formula & space group & case & functional & remark & result \\
\hline
O_i defect in amorphous In-Ga-Zn oxide, cation ratio In:Ga:Zn = 1:1:2 & - & at a site where it rests at charge 0 as a peroxide ion, with O bonded to In at 2.17 Å, Zn at 2.25 Å, In at 2.31 Å, and O bonded to Zn at 1.95 Å, In at 2.12 Å & HSE06 (relaxed in HSE06) & a learned potential made the glass; not checked against measurements, and a related check on crystals missed; one site in one model & effective correlation energy U -0.30 eV \\
single Fe adatom at a densely packed step edge of Nb(110) & - & - & RPBE & the same calculation in r2SCAN+rVV10 missed its lab check on metal adatoms; the adatom is metastable, as it's lower once it enters or rearranges the surface; the slab's magnetism may be an artefact & adsorption energy at the step's foot, from the free atom (negative if bound) -4.064 eV \\
gaseous In(MeCp)Me2 & - & name: dimethyl(methylcyclopentadienyl)indium & G0W0@ωB97X-D3(BJ)//ωB97X-D3(BJ) & not checked against measurements & binding energy of occupied level 8 (counted from the highest, with levels of like energy grouped) 13.7 eV; binding energy of occupied level 9 (counted from the highest, with levels of like energy grouped) 14.3 eV; binding energy of occupied level 10 (counted from the highest, with levels of like energy grouped) 14.4 eV; binding energy of occupied level 11 (counted from the highest, with levels of like energy grouped) 16.3 eV; binding energy of occupied level 12 (counted from the highest, with levels of like energy grouped) 17.1 eV; binding energy of occupied level 13 (counted from the highest, with levels of like energy grouped) 17.6 eV \\
monoclinic HfO2 & P21/c & C on O's site next to Sn on Hf's site, on the O site with 4 Hf neighbours at a mean 2.20 Å, net spin 1 μB at charge -1 and 0 μB at charge -2 & r2SCAN + one-dimensional multiphonon theory with HSE06 coupling & one charge is never the lowest (negative U); the host also self-traps holes; from an extrapolated curve; other routes probably dominate; such values missed their lab check badly, and real capture can be far faster & direct multiphonon capture cross-section at 300 K (hole capture at charge -2) 2.9e-20 cm² \\
cubic titanium carbide & Fm-3m & vacancy-mediated Cd diffusion, on Ti's site, paired with a vacancy of Ti & PBEsol on r2SCAN geometries & the same calculation in r2SCAN missed its lab check; a lower path may be missing & activation energy of diffusion at a fixed vacancy concentration 2.21 eV \\
cubic palladium & Fm-3m & 1/2⟨110⟩ edge dislocation with an S interstitial, Burgers vector 1/2⟨110⟩, line along ⟨112⟩, glide plane (111), one defect per 9.5 Å of line & RPBE on PBEsol geometries & the same calculation in r2SCAN missed its lab check in other metals & binding energy to the dislocation (positive if they attract) 1.08 eV \\
tetragonal strontium titanate & I4/mcm & Os dopant on a Ti site, net spin 1 μB at charge -1 and 0 μB at charge -2 & hybrid DFT (HSE06) & depends on the cell's size; may include a distortion of the host itself & transition level above valence band (-1/-2) 3.04 eV; transition level below conduction band (-1/-2) 0.31 eV \\
ferroelectric Pca2_1 Hf0.5Zr0.5O2(001) film sandwiched between Ta-terminated TaN(111) electrodes under short-circuit conditions & - & 8 cation planes thick, ordered alloy, rock-salt TaN strained to fit the film, abrupt single-domain model, polarization counted from cubic fluorite, with 1/2 O added for each outermost cation at its top interface, at the bottom electrode & LDA on r2SCAN+rVV10 geometries & the same calculation in r2SCAN+rVV10 missed its lab check; an electrode reconstructed; includes any change in the interface's bonding & change in the electron barrier on polarization switching (pointing away from the electrode minus toward it) -0.70 eV \\
low-density a-InGaZnO4 (ρ = 5.24 g/cm³) & - & Ga atom (bonded to 5 O; 3.09 Å from the defect) at an O vacancy with one H 4.2 Å away (charge -1; as H on metal; the missing O was bonded to 2 In and 1 Zn; the metals nearest to the vacant site are In at 1.6 Å, In at 1.8 Å, Zn at 2.2 Å, Zn at 2.6 Å and In at 3.4 Å) & LAK on r2SCAN geometries & such values missed their lab check; a learned potential made the glass; metals trap two of the electrons, and in HSE06 such forms are almost never as stable as charge +1 & quadrupole coupling C_Q of ⁷¹Ga 12.5 MHz \\
wurtzite zinc oxide & P6_3mc & Cu-N pair (Cu(Zn)–N(O)), charge 0, Cs symmetry, local vibrational mode: the only one, mainly a stretch of Cu-N & RPBE at r2SCAN's lattice & its lab check passed, but had no case like this; may lie within the host's longitudinal optical band & harmonic wavenumber 607 cm-1 \\
first transition state in the aqueous cleavage of the Si-Si bond of SiF3-Si(GeH3)3 (a cluster model of SiGe) by OH⁻ & - & 3 further explicit waters, etchant at 1 mol/L, associative path; at this point: Si-O forms and 2 H transfers & ωB97M-V/SMD//B3LYP-D4 & - & Si-Si Wiberg bond order (bond to the leaving group) 0.92; intrinsic atomic orbital charge on the central Si 1.68 e; intrinsic atomic orbital charge on the leaving Si -0.13 e; Si-O Wiberg bond order (forming bond) 0.17 \\
hexagonal SiC (4H, P6₃mc) with 1.3×10²¹ Ti atoms/cm³ occupying 2.78% of the C positions & - & periodic array of neutral dopants, site beside 4 Si (quasi-cubic), at the undoped r2SCAN lattice, site symmetry m, no spin-orbit coupling & HSE06 on r2SCAN geometries & not checked against measurements & shift on doping of the lowest level into which the conduction band edge splits -1.336 eV; spectral weight of the lowest level into which the conduction band edge splits 9 %; shift on doping of the second-lowest level into which the conduction band edge splits -0.010 eV; spectral weight of the second-lowest level into which the conduction band edge splits 55 %; shift on doping of the third-lowest level into which the conduction band edge splits 0.462 eV; spectral weight of the third-lowest level into which the conduction band edge splits 9 % \\
non-crystalline La2Si2O7 & - & reaction La-O + HCl → La-Cl + H-O of one molecule with one La-O bond, at one 2.43 Å bond picked for a low transition state, with the attacked La bonded to 9 O, and the leaving O to 1 Si and 2 La at angles of 103° and 110° to the bond & r2SCAN+rVV10 & a learned potential made the glass; other bonds change too; the molecule falls apart with no barrier; the attacked bond doesn't fully break & zero-point correction to the reaction energy (from the free gas and the empty glass) 0.14 eV \\
interstitial H near the Si(001)/Al2O3 interface & - & 7.9 Å into the Si from interface 2, the lower (001) face of Si against Al2O3, bonded to 2 Si at charge +1, bonded to 1 Si at charge -1 & DFT (r2SCAN) & one site in one model; a metastable level in HSE06; its depth differs with its charge; the same calculation in HSE06 missed its lab check & transition level above valence band of Si (+1/0) 0.57 eV \\
m-zirconia & - & Mn dopant on a Zr site, net spin 4 μB at charge +1 and 3 μB at charge 0 & HISS & the spin is unsure; such barriers missed their lab check, and real ones can be far lower & Marcus capture barrier (electron capture at charge +1) 2.46 eV \\
4H-silicon carbide & - & Rh dopant on a Si site, 4H polytype, charge -2, spin 3/2, on the hexagonal site of Si, about C3v symmetry, nucleus: C with 3 Si at 1.82 Å and 1 Rh at 2.07 Å, 2.07 Å from the atom with the most spin, mean of 3 alike & hybrid DFT (HSE06) & - & principal ¹³C hyperfine value (smallest in size) -0.32 MHz; principal ¹³C hyperfine value (middle in size) -0.55 MHz; principal ¹³C hyperfine value (largest in size) 11.3 MHz; core-polarization part of the isotropic ¹³C hyperfine coupling -5.32 MHz \\
ordered Hf0.5Zr0.5O2 & Pc & Si-Si pair (Si(Hf)–Si(Hf)), polar orthorhombic phase, Hf and Zr in alternate (001) planes, charge +1, spin 1/2, about C1 symmetry & hybrid DFT (HSE06) & a lower, rearranged state exists & net spin on all the Hf atoms 0.00 electrons; net spin on all the O atoms 1.03 electrons; net spin on all the Si atoms -0.02 electrons; net spin on all the Zr atoms -0.01 electrons \\
gas-phase reaction WOFI3 + HI → WOI4 + HF & - & - & transition-state theory with Eckart tunneling on ωB97M-V//ωB97X-D3(BJ) & this method missed its lab check on rates & log10 of the reaction probability per collision (100 °C, high-pressure limit) -12.9; log10 of the reaction probability per collision (200 °C, high-pressure limit) -11.3; log10 of the reaction probability per collision (300 °C, high-pressure limit) -10.1; log10 of the reaction probability per collision (400 °C, high-pressure limit) -9.3 \\
hydroxylated α-cristobalite SiO2(101) (single silanols, 4.9 OH/nm²) & - & band of the rock of CH3 bonded to C (the highest in wavenumber of 3 such; 4 modes per cell) at the reacting site after the step O-H* + Mo(NtBu)2(NMe2)2 → O-Mo(NtBu)2(NMe2)* + HNMe2, 1.6 nm² cell & r2SCAN+rVV10 & such values missed their lab check in r2SCAN+rVV10; the product may have lower forms & harmonic wavenumber (intensity-weighted mean) 1040 cm-1; harmonic wavenumber with D in place of H 828 cm-1 \\
W2C & P-31m & dissolved Sn, rich limits set by the pure elements or spontaneous vacancies, ignoring other compounds & PBEsol on r2SCAN geometries & the same calculation in r2SCAN missed its lab check; this route is in doubt & equilibrium activation energy of diffusion by W vacancies, from its most stable site (W-rich) 4.30 eV; equilibrium activation energy of diffusion by W vacancies, from its most stable site (C-rich) 4.20 eV \\
aqueous cleavage of the Si-O bond of Si(OH)3-OB(OH)3⁻ (a cluster model of borosilicate glass) by HO2⁻ (keeping its O-O bond) & - & 3 further explicit waters, etchant at 1 mol/L, associative path & r2SCAN-D4/SMD//B3LYP-D4 & this method missed its lab check; continuum solvation is poor at so high a charge & Gibbs energy of the reactant complex relative to the separated reactants (25 °C) -8.7 kJ/mol; Gibbs energy of the first transition state relative to the separated reactants (Si-O forms, 25 °C) 31.9 kJ/mol; Gibbs energy of the intermediate relative to the separated reactants (adduct, 25 °C) 20.7 kJ/mol; Gibbs energy of the second transition state relative to the separated reactants (Si-O breaks and 2 H transfers, 25 °C) 51.9 kJ/mol; Gibbs energy of the product complex relative to the separated reactants (25 °C) 8.8 kJ/mol \\
one Ni interstitial in phosphorus-doped silica glass with one P per eight Si & - & charge 0, mean over cells' lowest sites & DD-PBE0 on r2SCAN geometries & not checked against measurements; the glass is a bond-switching model; this method may prefer other sites & solution energy (against a free Ni atom) -0.82 eV \\
the reaction H2* → 2 H* on Al-terminated RuAl(100) precovered with 5.6 I per nm² & - & 1.07 nm² cell & optB88-vdW//rev-vdW-DF2 & the same calculation in rev-vdW-DF2 missed its lab check on clean surfaces' barriers & reverse activation barrier from the separately adsorbed products 1.18 eV; energy of the transition state relative to the gas-phase reactant 0.89 eV; energy of the transition state less that on the clean surface, both relative to the gas 0.03 eV \\
amorphous In-Zn oxide (In:Zn = 1:2) & - & Zn atom (bonded to 4 O; 3.00 Å from the defect) at interstitial H (charge -1; as H on metal; nearest metals Zn at 1.6 Å, Zn at 1.9 Å, In at 2.2 Å, Zn at 3.0 Å and In at 3.4 Å) & DFT (r2SCAN) & not checked against measurements; a learned potential made the glass; usually not the lowest form at this charge; without the cell's charged background, about 0.2 eV higher per unit of positive charge; with the core hole its sign may differ & initial-state Zn 1s binding-energy shift (relative to its element's mean in the defect-free film) 0.37 eV; initial-state Zn 1s binding-energy shift (relative to the same atom without the defect) 0.55 eV \\